the reaction acac* → CH3C(O)CHC(CH2)O* + H* on Ni/Si-terminated NiSi(010) (axes b < a < c) (acac: acetylacetonate) was studied in rev-vdW-DF2 (remark: not checked against measurements), where its reaction energy with each species adsorbed separately equals 0.00 eV.

the gas-phase reaction Sb(NMe2)3 → SbH(NMe2)2 + MeN=CH2 was studied in transition-state theory on r2SCAN-D4//PBE0-D3(BJ) (remark: not checked against measurements), where its log10 of the high-pressure-limit unimolecular rate constant k∞ in s⁻¹ at 200 °C equals -9.4, its log10 of the high-pressure-limit unimolecular rate constant k∞ in s⁻¹ at 300 °C equals -5.4 and its log10 of the high-pressure-limit unimolecular rate constant k∞ in s⁻¹ at 400 °C equals -2.5.

Within HSE06, a complex of C substituting for O and Ga substituting for Si in quartz (SiO2) (space group P3221) (charge -1, spin 1, about C1 symmetry, nucleus: O with 2 Si at 1.61 to 1.62 Å, 2.81 Å from the atom with the most spin) is found to have a p-orbital spin population in the atom's PAW sphere of 0.024 electrons.

The reaction NH3 → NH2* + H* (dissociative adsorption) on clean Mo(110) (1.12 nm² cell) was studied in transition-state theory on RPBE//r2SCAN+rVV10 (remark: r2SCAN+rVV10 missed its lab check on barriers), where its log10 of the rate constant in s⁻¹ from the adsorbed state at 100 °C equals 2.0, its log10 of the rate constant in s⁻¹ from the adsorbed state at 200 °C equals 4.1, its log10 of the rate constant in s⁻¹ from the adsorbed state at 300 °C equals 5.5 and its log10 of the rate constant in s⁻¹ from the adsorbed state at 400 °C equals 6.5.

An O atom (in Cl2MoO2; bonded to Mo, and to Si of the surface) of reacted MoO2Cl2 (inserted into a surface Si-Si bond) on OH- and H-passivated Si(100)-2×1 (one of each per dimer, OH lining one side of the row and H the other) (coverage 0.85 per nm²) was studied in HSE06 ΔSCF on r2SCAN+rVV10 geometries (remark: not checked against measurements; other products may be lower; less sure, as electrons probably drifted into a level that the hole pulls down), where its ΔBE(O 1s) vs. O bonded to Mo in MoO2Cl2(g) equals -2.66 eV.

Zr substituting for Al at the Σ9 (221)[1-10] symmetric tilt grain boundary in CsCl-type NiAl (one Zr atom per 0.25 nm² of boundary, pulled along its normal at 0 K with the lateral lattice held, 56-site bicrystal 4.0 Å across at its narrowest with boundaries 14 Å apart, strain counted from the clean bicrystal's length, tension positive) was studied in PBEsol (remark: a lower structure of the boundary may exist), where its tensile stress at 18% strain equals 20.2 GPa, its tensile stress at 21% strain equals 21.1 GPa, its tensile stress at 24% strain equals 21.9 GPa and its tensile stress at 24.75% strain equals 22.0 GPa.

Within r2SCAN-D4//ωB97X-D3(BJ), the gas-phase dissociation PbMe4 → PbMe3 + CH3 (remark: not checked against measurements) is found to have a 0 K bond dissociation energy of 2.14 eV.

the gas-phase reaction InMe3(py) → InMe3 + pyridine (py: pyridine) was studied in PBE0-D3(BJ) (remark: this method missed its lab check), where its bond dissociation enthalpy, ΔH_298 equals 68.5 kJ mol⁻¹ and its reaction entropy change at 298 K, 1 bar equals 154 J/(mol K).

Within r2SCAN, a complex of C substituting for O and H at an interstitial site in cubic In2O3 (charge -1, C1 symmetry, local vibrational mode: the 4th highest of 4, a bend or wag of H across its bond to C) is found to have a ¹²C→¹³C isotope shift of the harmonic frequency for the defect's C atom of -3.8 1/cm.

the gas-phase dissociative electron attachment e⁻ + SnCl2(NEt2) → SnCl2⁻ + NEt2 was studied in PBE0-D3(BJ)//ωB97X-D3(BJ) (remark: not checked against measurements), where its 0 K thermochemical limit for the reaction equals -0.55 eV.

zinc blende AlN doped with 25% B on the cation sites (stress-free, one quasi-random Al36B12N48 cell) was studied in r2SCAN (remark: not checked against measurements), where its ΔE vs. wurtzite (B4) equals 120.5 meV per formula unit.

the elementary step AlHI* → AlH* + I* at the Al/Co-terminated (110) surface of CoAl was studied in optB88-vdW//rev-vdW-DF2 (remark: this method puts whole depositions too far uphill), where its reaction energy with each species adsorbed separately equals -0.05 eV.